Computed values

## Al3BP4 in Cm, no. 8, neutral Al vacancy (V_Al) (site 1 of 3), supercell size: 32 atoms, reference: pure elements
PBE results
remark: doubtful: the cell, or its vacuum, may be too small for this result
formation energy: 2.98 eV

## NbS8W3 in Cm, no. 8
rev-vdW-DF2 results
DOS within ~0.4 eV of EF: 0.319 states/eV per atom

## AsGaInSb (11-20) in R3m, no. 160, 10.8 Å thick film
PBEsol results
electron affinity χ: 4.16 eV

## FeSbAs in Pmn21, (100) surface, 6.1 Å film
PBE results
remark: doubtful
mean nearest-neighbour distance: 2.345 Å
film thickness (nucleus to nucleus): 4.600 Å
shortest interatomic distance: 2.252 Å

## argutite (GeO2), (001) facet, 5.8 Å thick film
PBEsol results
E_vac − E_VBM: 8.20 eV

## Al5As3PSb (010) in Cm, no. 8, 8.1 Å thick film
PBEsol results
E_vac − E_VBM: 5.35 eV

## Bi4Br3ClS4 in Pm, no. 6
PBE+D3(BJ) results
electron effective mass m*: 0.41 mₑ

## ordered NaBr0.5Cl0.5 in P4/mmm, no. 123
PBEsol results
highest phonon frequency at q = 0 for the cell used in the calculation: 180.9 cm^-1
ΔE_mix vs. Fm-3m NaCl and Fm-3m NaBr: 11.66 meV per atom

## HfMo2S4Te4Ti in P3m1, no. 156
r²SCAN results
calculated band gap Eg: 0.00 eV

## Al2GaIn2Sb5 in Cm, no. 8, substitutional Cd on the In site (Cd_In), 1 out of 6
PET-OMAD-S (machine-learned potential) results
substitutional energy: 0.42 eV

## HfO2 in P42/nmc, (100) surface, 3.6 Å film
WC results
electron affinity χ: 2.29 eV
experimental value: HfO2 (phase not stated): electron affinity = 2.5 eV

## Al9AuPd5 in P31m, no. 157, dopants far apart
PET-OMAD-S (machine-learned potential) results
pair binding energy (negative = bound): 0.055 eV

## PdNiGeSi in Pmn21, (010) surface, 16.6 Å film
LDA results
DOS within ~0.2 eV of EF: 0.393 states/eV per atom

## FeNbO4 in Cmmm, no. 65, neutral antisite Fe on the Nb sublattice (Fe_Nb), supercell size: 36 atoms, reference: pure elements
PBE results
formation energy: 5.68 eV

## AlN3Sc2 (001) in I4/mmm, no. 139, 19.6 Å thick film
r²SCAN results
electron affinity χ: 2.69 eV

## SnSiC2 in P63mc
PBE results
a-axis lattice constant: 3.342 Å
c-axis length: 11.05 Å

## N2ScTi in Pmmn, no. 59, neutral N vacancy (V_N) (next to 4 Sc and 2 Ti), 32-atom supercell
PBE results
mean outward NN displacement Δr around the defect: 0.078 Å
largest atomic shift in the host crystal: 0.110 Å

## LaOS (110) in Cmce, no. 64, 8.0 Å thick film
SevenNet-l3i5 (machine-learned potential) results
E_surf: 0.80 J m-2

## CY2 electride (11-20) in R-3m, no. 166, 9.0 Å thick film
r²SCAN results
DOS within ~0.2 eV of EF: 0.926 states/eV per atom

## Th2S3-type Ti2O3 in Pnma, (100) surface, 7.9 Å film
MACE-MPA-0+D3(BJ) (machine-learned potential) results
E_surf: 1.62 J m-2

## chalcopyrite As2MgSi
PBEsol results
remark: doubtful
mean clamped-ion dielectric constant: 10.29
long-wavelength index of refraction (isotropic average): 3.208

## HfPtS2Se2 in Pm
HSE06@PBE results
calculated band gap Eg: 1.16 eV

## ordered Si1.5Ge1.5N4 in R3, no. 146, neutral antisite Ge on the Si sublattice (Ge_Si), supercell size: 28 atoms, reference: pure elements
PBE+D3(BJ) results
remark: doubtful: it includes the strain energy of another functional's geometry
formation energy: 2.37 eV

## SiSr2 (010) in Pnma, no. 62, 5.1 Å thick film
SevenNet-l3i5 (machine-learned potential) results
E_surf: 0.28 J m-2